Simulation summary

Q: What does DFT (r2SCAN) give for Sc4Ir3 [#166]?
A: The electrical resistivity at 300 K is 24 μΩ cm.

Task: estimate the DD-r2SCANH result for K2AgRhF6 [#225] (remark: doubtful: the step to a band edge, which was taken from another method's bands, may not hold here).
Answer: calculated lowest direct bandgap 5.538 eV

Q: What does DFT (PBEsol) give for Mo3Rh2Pt [#156]?
A: The average volume per atom is 15 Å3/atom.

Q: What does DFT (r2SCAN) give for Ga3AlAsBi3 [#25]?
A: The electronic density of states near the Fermi level (within about 0.2 eV) is 0.025 states/eV per atom.